transition-state theory on rev-vdW-DF2//r2SCAN+rVV10 run on bare copper(111), reaction C4H3S* + H2O → thiophene + OH* at a full inhibitor layer of thiophene (bound by thiophene → C4H3S* + ½ H2; 4.7 per nm²), lateral cell area 1.48 nm², under 10 Pa of gas (remark: r2SCAN+rVV10 missed its lab check on layers' densities and losses; a higher saddle may lie on the way; the reference surface relaxed to a lower form; the surface rearranged as it relaxed) finished: log10(k_−1/s⁻¹) for the reverse step at 250 °C = 0.1, log10 of the reactive sticking coefficient at 250 °C = -10.4
RPBE//r2SCAN+rVV10 run on TiN(111) capped with a complete NH layer in place of the next N layer, tetrakis(ethylmethylamido)hafnium adsorbed, A = 1.47 nm² per cell (remark: not checked against measurements) finished: E_ads of the molecule (negative = bound) = 0.82 eV
transition-state theory on r2SCAN+rVV10 run on amorphous HfO₂ with 6.7 OH/nm², reaction O-H* + Hf(OiPr)4 → O-Hf(OiPr)3* + iPrOH (Hf(OiPr)4 = tetraisopropoxohafnium) at a full inhibitor layer of bis(dimethylamino)dimethylsilane (bound by SiMe2(NMe2)2 + H* → SiC4H12N* + C2H7N; 1.7 per nm²), less one molecule per cell,, lateral cell area 1.19 nm², under 10 Pa of gas (remark: not checked against measurements; one patch of a glass that a learned potential made; with estimated vibrations) finished: log10(k_−1/s⁻¹) for the reverse step at 250 °C = 7.8, E_a for desorption of the gaseous product (Arrhenius, 250 °C) = 0.68 eV, log10 of the frequency factor for desorption of the gaseous product in s⁻¹ at 250 °C = 17.4, base-10 logarithm of the product desorption rate constant in s⁻¹ at 250 °C = 10.8, log10 of the reactive sticking coefficient at 250 °C = 0.0
transition-state theory on r2SCAN+rVV10 run on bare molybdenum(110), reaction [C6H13S]* + Mo(CO)6 → [C6H13S]Mo(CO)5* + CO at a full inhibitor layer of hexanethiol (bound by HexSH → C6H13S* + ½ H2; 5.9 per nm²), lateral cell area 1.54 nm², under 10 Pa of gas (remark: not checked against measurements; from a constrained structure, not a true saddle; the final products' energy is unknown; the top may be a constrained point on the way into the layer; with estimated vibrations) finished: log10 of the net turnover frequency in s⁻¹ at 150 °C, neglecting competing reactions = -67.4, log10 of the net turnover frequency in s⁻¹ at 250 °C, neglecting competing reactions = -55.2, log10 of the net turnover frequency in s⁻¹ at 350 °C, neglecting competing reactions = -46.8
ωB97M-V//r2SCAN+rVV10 run on amorphous Al2O3 with 7.2 OH per nm², reaction O-H* + ZnEt2 → O-ZnEt* + C2H6 (ZnEt2 = diethylzinc) at a full inhibitor layer of aniline (bound by aniline + OH* → C6H6N* + H2O; 4.5 per nm²), less one molecule per cell,, 1.11 nm² cell (remark: not checked against measurements; crowded by its periodic images; one patch of a glass that a learned potential made; the slab has a lower form) finished: ΔE‡ (from the adsorbed state) = 0.92 eV
transition-state theory on optB88-vdW//r2SCAN+rVV10 run on amorphous SiO₂ with 4.1 × 10¹⁴ F atoms/cm², tetrakis(ethylmethylamido)hafnium adsorbed, lateral cell area 1.45 nm², under 10 Pa of gas (remark: not checked against measurements; one patch of a glass that a learned potential made; the slab has a lower form) finished: log10 θ_eq of the intact molecule at 250 °C, neglecting reactions = -4.5
rev-vdW-DF2//r2SCAN+rVV10 run on bare tungsten(110), MoCl5 adsorbed on a full inhibitor layer of butylsilane (bound by SiH3(nBu) → SiC4H11* + ½ H2; 4.7 per nm²), A = 1.48 nm² per cell (remark: not checked against measurements; the adsorbed precursor is ionized, so this holds only at about one per cell) finished: E_ads of the molecule (negative = bound) = -1.10 eV
transition-state theory on rev-vdW-DF2//r2SCAN+rVV10 run on β-Si3N4(0001) with 6.0 OH and 6.0 NH per nm², carrying the product of Mo(cht)(CO)3 → Mo(cht)(CO)2* + CO, reaction Mo(cht)(CO)2* + H2 → MoH(CO)2(cht·H)*, lateral cell area 1.50 nm², under 10 Pa of gas (remark: not checked against measurements; an approximate top, which may be no true saddle; the precursor's own reaction is doubtful; the slab has a lower form; with estimated vibrations) finished: common logarithm of the forward reaction rate coefficient (per second, from the adsorbed state) at 250 °C = -3.1